{"formula": "(100) surface of β-ZrF₄", "case": "reaction Zr(CH3)* + F* + CH4(g) → Zr(CH3)2* + HF(g) at a top Zr atom (originally bonded to 6 F), 1.54 nm² cell", "xc": "r2SCAN+rVV10", "remark": "not checked against measurements", "reaction energy of the ligand's uptake [eV]": 2.62}